DFT results

Within PBE+D3(BJ), CaCdSn4Cu2O8 in I4mm, no. 107 (remark: doubtful: the cell and its end members may not have kept one structure) is found to have an energy of mixing ΔE_mix (reference states: CaSn2CuO4 and CdSn2CuO4, both in space group P4mm) of -0.336 meV/atom.